gaseous GeEt2Cl2, name: dichlorodiethylgermane by binary-encounter-Bethe (BEB) theory on Hartree-Fock orbitals with an ωB97M-V threshold (remark: not checked against measurements) → Maxwellian electron-impact ionization rate coefficient at Te = 2 eV 3e-16 m³/s, Maxwellian electron-impact ionization rate coefficient at Te = 3 eV 3e-15 m³/s, Maxwellian electron-impact ionization rate coefficient at Te = 5 eV 2.3e-14 m³/s, Maxwellian electron-impact ionization rate coefficient at Te = 10 eV 1.3e-13 m³/s
gaseous TeOCl2, name: dichlorooxotellurium by binary-encounter-Bethe (BEB) theory on Hartree-Fock orbitals with an ωB97M-V threshold (remark: not checked against measurements) → Maxwellian electron-impact ionization rate coefficient at Te = 2 eV 1.6e-16 m³/s, Maxwellian electron-impact ionization rate coefficient at Te = 3 eV 1.6e-15 m³/s, Maxwellian electron-impact ionization rate coefficient at Te = 5 eV 1.2e-14 m³/s, Maxwellian electron-impact ionization rate coefficient at Te = 10 eV 7.2e-14 m³/s
gaseous Mo(acac), name: (acetylacetonato)molybdenum by binary-encounter-Bethe (BEB) theory on Hartree-Fock orbitals with an ωB97M-V threshold (remark: not checked against measurements; Hartree-Fock's electronic state may differ from DFT's; a ground state's spin is unsure) → Maxwellian electron-impact ionization rate coefficient at Te = 2 eV 2.2e-15 m³/s, Maxwellian electron-impact ionization rate coefficient at Te = 3 eV 9e-15 m³/s, Maxwellian electron-impact ionization rate coefficient at Te = 5 eV 3.6e-14 m³/s, Maxwellian electron-impact ionization rate coefficient at Te = 10 eV 1.5e-13 m³/s
gaseous Nb(NtBu)Br2, name: dibromo(tert-butylimido)niobium by binary-encounter-Bethe (BEB) theory on Hartree-Fock orbitals with an ωB97M-V threshold (remark: not checked against measurements; Hartree-Fock's electronic state may differ from DFT's) → Maxwellian electron-impact ionization rate coefficient at Te = 2 eV 8.1e-16 m³/s, Maxwellian electron-impact ionization rate coefficient at Te = 3 eV 5.9e-15 m³/s, Maxwellian electron-impact ionization rate coefficient at Te = 5 eV 3.6e-14 m³/s, Maxwellian electron-impact ionization rate coefficient at Te = 10 eV 1.8e-13 m³/s
gaseous SeMe2, name: dimethylselenium by binary-encounter-Bethe (BEB) theory on Hartree-Fock orbitals with an ωB97M-V threshold (remark: not checked against measurements) → Maxwellian electron-impact ionization rate coefficient at Te = 2 eV 6e-16 m³/s, Maxwellian electron-impact ionization rate coefficient at Te = 3 eV 3.6e-15 m³/s, Maxwellian electron-impact ionization rate coefficient at Te = 5 eV 1.9e-14 m³/s, Maxwellian electron-impact ionization rate coefficient at Te = 10 eV 8.3e-14 m³/s
gaseous AlCl2(OtBu), name: (tert-butoxo)dichloroaluminium by binary-encounter-Bethe (BEB) theory on Hartree-Fock orbitals with an ωB97M-V threshold (remark: not checked against measurements) → Maxwellian electron-impact ionization rate coefficient at Te = 2 eV 2.7e-16 m³/s, Maxwellian electron-impact ionization rate coefficient at Te = 3 eV 2.8e-15 m³/s, Maxwellian electron-impact ionization rate coefficient at Te = 5 eV 2.2e-14 m³/s, Maxwellian electron-impact ionization rate coefficient at Te = 10 eV 1.3e-13 m³/s
gaseous ZrCl3Br, name: bromotrichlorozirconium by binary-encounter-Bethe (BEB) theory on Hartree-Fock orbitals with an ωB97M-V threshold (remark: not checked against measurements; Hartree-Fock's electronic state may differ from DFT's) → Maxwellian electron-impact ionization rate coefficient at Te = 2 eV 2.5e-16 m³/s, Maxwellian electron-impact ionization rate coefficient at Te = 3 eV 2.6e-15 m³/s, Maxwellian electron-impact ionization rate coefficient at Te = 5 eV 2e-14 m³/s, Maxwellian electron-impact ionization rate coefficient at Te = 10 eV 1.1e-13 m³/s
gaseous ZrCl3(OMe), name: trichloro(methoxo)zirconium by binary-encounter-Bethe (BEB) theory on Hartree-Fock orbitals with an ωB97M-V threshold (remark: not checked against measurements; Hartree-Fock's electronic state may differ from DFT's) → Maxwellian electron-impact ionization rate coefficient at Te = 2 eV 2e-16 m³/s, Maxwellian electron-impact ionization rate coefficient at Te = 3 eV 2.2e-15 m³/s, Maxwellian electron-impact ionization rate coefficient at Te = 5 eV 1.8e-14 m³/s, Maxwellian electron-impact ionization rate coefficient at Te = 10 eV 1e-13 m³/s